First-principles data

With rVV10, we obtain for MoPtS4 (P-6m2) (on the lattice of MoPtSe4) a mean NN distance of 2.491 Å and a S-site bond length averaged over the 3 nearest neighbours of 2.491 Å.
Calculations on Cs2TeSe2 (Cmc21) (-0.8% uniaxial strain along [010]) with DFT (LDA) yield a direction-averaged hole mass m_h (harmonic mean) of 1.295 m_e.
With MACE-MPA-0 (machine-learned potential), we obtain for ordered Mg0.5Cd0.5ScV (Cmmm) (under biaxial strain of +2.4% in the (001) plane) an E_strain of 5.128 meV/atom and a ⟨σ_∥⟩ (tension positive) of 1.620 GPa.
With DFT-PBE, we obtain for kesterite Cu2MgSnS4 (under biaxial strain of +2% in the (001) plane) an E_strain of 3.309 meV/atom and a ⟨σ_∥⟩ (tension positive) of 1.288 GPa.
With DFT (LDA), we obtain for a free-standing 2D crystal of ordered GaSe0.5S0.5 (biaxially strained in plane by -0.5%) an average electron effective mass of 0.45 m_e.
Calculations on PbSi3C3Sn (P3m1) with r2SCAN+rVV10 (remark: doubtful: the k-mesh, or the interpolation on it, may be too coarse) yield a density of states within about 0.2 eV of the Fermi energy of 0.179 states/eV per atom.
With DFT-r2SCAN, we obtain for a free-standing 2D crystal of CdF2 (remark: doubtful) a direction-averaged hole mass m_h (harmonic mean) of 1.858 m_e.
Calculations on a sheet of PtSSe (-2% biaxial strain in its plane) with DFT-PBEsol (remark: doubtful) yield a valence band maximum below the vacuum level of 6.28 eV.
Calculations on a free-standing 2D crystal of CdMnCl4 (+2% in-plane uniaxial strain perpendicular to the shortest lattice vector, other dimensions fixed) with DFT-PBE yield a valence band maximum below the vacuum level of 6.50 eV.
With rev-vdW-DF2, we obtain for ordered Sn0.5Ge0.5Se (Pmc21) (under biaxial strain of +0.5% in the (001) plane) a longest center-to-vertex distance in the Sn coordination polyhedron of 2.836 Å and a strain perpendicular to the (001) plane of -0.203 %.
With DFT-PBEsol, we obtain for Ge2SiN4 (Pm) (under biaxial strain of +3% in the (001) plane) a length of lattice vector a of 8.141 Å, a unit-cell edge length b of 3.114 Å, a c lattice constant of 7.827 Å, a density of 4.495 g cm⁻³, a mean NN distance of 1.802 Å and a shortest N–neighbor distance in the first coordination shell of 1.740 Å.
Calculations on C7Si (P3m1) with DFT-PBE yield a calculated direct gap E_g,dir of 3.325 eV.